DFT results

formula & symmetry & system & method & N(E) within ~0.4 eV of E_F [states/eV per atom] \\
\hline
YAgAl & P3m1, #156 & - & r2SCAN+D3(BJ) & 0.497 \\
AuSn3 & C2 & neutral Au interstitial, 32-atom cell & HSE & 0.362 \\
V2Mn3CoSi2 & R3m, #160 & Pt_Co defect, 1 in every 4 substituted & optB88-vdW & 0.571 \\
Sc2RhGeSi & C2/m & - & HSE & 0.403 \\
Pt3Al & I4/mcm, #140 & W_Pt defect (site 1 of 2), 1 in every 24 substituted & r2SCAN+SOC & 0.497 \\
Sc2Zn2Sn & P4/mbm, #127 & neutral Sc_Zn defect, periodic cell with 30 atoms & r²SCAN & 0.515 \\
TaNiPt & Pmmn, #59 & - & optB88-vdW & 0.634 \\
alpha-Ta5Si3 & - & Pb_Si defect (9-fold site), with 16.7% lead & HSEsol & 0.311 \\